First-principles data

compound	system	method	remark	result
a free-standing (110) film of 8 cation layers cut from polar orthorhombic (Pca21) HfO2	polar axis c, with 5 H2O taken up on each face per 36 Å² cell	r²SCAN+rVV10	not checked against measurements; some molecules are loosely bound and turn easily; sensitive to the arrangement of H	average net cation charge from Bader analysis in cation layer 1, counted from the termination with the higher vacuum level 2.68 e; average net cation charge from Bader analysis in cation layer 2, counted from the termination with the higher vacuum level 2.66 e; average net cation charge from Bader analysis in cation layer 3, counted from the termination with the higher vacuum level 2.66 e; average net cation charge from Bader analysis in cation layer 4, counted from the termination with the higher vacuum level 2.66 e; average net cation charge from Bader analysis in cation layer 5, counted from the termination with the higher vacuum level 2.66 e; average net cation charge from Bader analysis in cation layer 6, counted from the termination with the higher vacuum level 2.66 e
slab model of the tetragonal ZrO2 (101) surface (P42/nmc, free-standing, 5 cation layers)	hkl for a 3.6 × 3.6 × 5.2 Å cell, 4 O_ads (peroxo) per 45 Å² cell per side	r²SCAN+rVV10	not checked against measurements	average net cation charge from Bader analysis in cation layer 1, counted from the termination with the higher vacuum level 2.64 e; average net cation charge from Bader analysis in cation layer 2, counted from the termination with the higher vacuum level 2.68 e; average net cation charge from Bader analysis in cation layer 3, counted from the termination with the higher vacuum level 2.69 e; average net cation charge from Bader analysis in cation layer 4, counted from the termination with the higher vacuum level 2.68 e; average net cation charge from Bader analysis in cation layer 5, counted from the termination with the higher vacuum level 2.64 e
free-standing (111) slab of polar orthorhombic (Pca21) Hf0.5Zr0.5O2 with 2 cation layers	spontaneous polarization along c, Hf and Zr on alternating atomic planes, 1 F⁻ per 45 Å² added at the positive surface with an equal number of O exchanged for F at the negative one	r²SCAN+rVV10	not checked against measurements	cation Bader charge averaged over cation layer 1 (layer 1 at the positive polar face) 2.66 e; cation Bader charge averaged over cation layer 2 (layer 1 at the positive polar face) 2.65 e